| crystal | symmetry | system | method | result |
|---|---|---|---|---|
| trigonal PdCu5Zn6 | P-3m1 | (10-18)-oriented surface | r²SCAN | electron work function 4.46 eV |
| cubic Nb7Bi | Im-3m | (211)-oriented surface | r²SCAN | E_surf 2.06 J/m² |
| CuAsS2 | Pnma | - | MPB, on r2SCAN+rVV10 with the gap of HSE06 | smallest distance between the centers of two waveguides for 1550 nm light 959 nm |
| hexagonal Ba3NiC6 | P6_3/m | - | r²SCAN | total magnetic moment per atom 0.00 Bohr magnetons per atom |
| Ta4OsSb4 | I4/m | - | r2SCAN+rVV10 | elastic shear modulus 49 GPa; Young's modulus 124 GPa |
| trigonal NaGa3SnP4 | P3m1 | temperature: 300, mass of: Na, mass: 6.9 | Boltzmann equation in PET-MAD, on a structure that the potential relaxed and DFT didn't, with Na's mass set to 6.9 | direction-averaged lattice thermal conductivity κ_lat at 300 K from the phonon BTE with a machine learning potential and one element's atomic mass altered 10.35 W/m-K; largest principal value of the MLIP-BTE lattice thermal conductivity tensor at 300 K after mass substitution on one element 14.62 W/m-K; smallest principal value of the MLIP-based BTE lattice thermal conductivity tensor at 300 K with the mass of one element artificially altered 1.82 W/m-K; lattice thermal conductivity anisotropy ratio κ_max/κ_min at 300 K (BTE, machine-learned potential, one element's mass changed) 8.04; average isotopically pure lattice thermal conductivity at 300 K (BTE, machine-learning potential, atomic mass of one element changed) 10.99 W/m-K; phonon ⟨Γ/ω⟩ at 300 K (MLIP, BTE, modified mass for one element) 1.01 % |
| delta-AlO(OH) | Pmn2_1 | - | r²SCAN | total magnetic moment per atom 0.00 Bohr magnetons per atom |
| D019 Co3Pt | P6_3/mmc | - | r²SCAN | average screening contribution to the Pt 4f7/2 shift 0.52 eV |
| Zr3MnFe8 | R3m | - | r²SCAN | largest local moment 3.71 Bohr magnetons; magnetization 1.28 T; unsigned degree of spin polarisation at EF 11 %; energy by which FM order is favored over the best competing order 78 meV per magnetic atom |
| rhombohedral AlTi4N5 | R-3m | - | r²SCAN | computed Eg 0.00 eV |
| Ga6N | Immm | - | HSE06 | computed Eg 0.00 eV |
| tetragonal PtHg | P4/mmm | (100)-oriented surface | r²SCAN | E_surf 0.86 J/m² |